{"compound": "lead dichloride (PbCl2)", "system": "two-dimensional structure, 2L, parallel, top-layer Cl over bottom-layer Pb", "method": "rev-vdW-DF2", "bilayer E_bind per unit area [J m⁻²]": 0.177}
{"compound": "gallium(II) sulfide (GaS)", "system": "two-dimensional structure, 2L, θ = 180°, S-over-hollow registry", "method": "PBE+D3(BJ)", "bilayer E_bind per unit area [J m⁻²]": 0.278}
{"compound": "Sc2CdSe4", "system": "two-dimensional structure, parallel bilayer, Se-on-Se stacking", "method": "PBE+D3(BJ)", "bilayer E_bind per unit area [J m⁻²]": 0.193}
{"compound": "MoSeTe", "system": "two-dimensional structure, bilayer, 180° twist, Te on top of Se", "method": "PBE+D3(BJ)", "bilayer E_bind per unit area [J m⁻²]": 0.374}
{"compound": "MoSTe", "system": "sheet, two layers, parallel, Te over S", "method": "PBE+D3(BJ)", "bilayer E_bind per unit area [J m⁻²]": 0.376}
{"compound": "Sb2SeTe2", "system": "two-dimensional structure, parallel bilayer, Se over a deeper Te site of the adjacent layer", "method": "SevenNet-l3i5+D3(BJ) (machine-learned potential)", "bilayer E_bind per unit area [J m⁻²]": 0.443}
{"compound": "Ga2SeS", "system": "two-dimensional structure, bilayer, 180° twist, S on top of Se", "method": "PBE+D3(BJ)", "bilayer E_bind per unit area [J m⁻²]": 0.196}
{"compound": "InGaSe2", "system": "sheet, two layers, turned 180°, Se over a hollow", "method": "SevenNet-0+D3(BJ) (machine-learned potential)", "bilayer E_bind per unit area [J m⁻²]": 0.290}
{"compound": "tin ditelluride (SnTe2)", "system": "two-dimensional structure, 2L, θ = 180°, Te atop Te", "method": "RPBE+D3", "bilayer E_bind per unit area [J m⁻²]": 0.161}
{"compound": "InGaSSe", "system": "sheet, two layers, turned 180°, Se over S", "method": "PBEsol+D3", "bilayer E_bind per unit area [J m⁻²]": 0.190}
{"compound": "Bi2S3", "system": "sheet, two layers, parallel, S over a deeper S", "method": "PBE+D3(BJ)", "bilayer E_bind per unit area [J m⁻²]": 0.345}
{"compound": "PbSe", "system": "sheet, two layers, parallel, Pb over a hollow", "method": "LDA", "bilayer E_bind per unit area [J m⁻²]": 0.313}